We ran transition-state theory on r2SCAN+rVV10 on the reaction PH3(g) → PH2* + H* (dissociative adsorption) at the two atoms of one dimer (bare Si and bare Si) on clean Si(001)-(2×1) under +3.0% biaxial strain (lateral cell area of 2.51 nm²) (remark: this method missed its lab check on barriers) and found that its log10 of the surface reaction rate constant in s⁻¹, starting from the adsorbed state, at 400 °C is 8.3, its log10 of the surface reaction rate constant in s⁻¹, starting from the adsorbed state, at 600 °C is 9.3, its log10 of the surface reaction rate constant in s⁻¹, starting from the adsorbed state, at 800 °C is 9.9 and its log10 of the surface reaction rate constant in s⁻¹, starting from the adsorbed state, at 1000 °C is 10.3.